DFT results

Cs2TeO3 (P3), Bi substituting for Te, 1 in 6 by SCAN (remark: doubtful: it includes the strain energy of another functional's geometry) → substitution energy 2.67 eV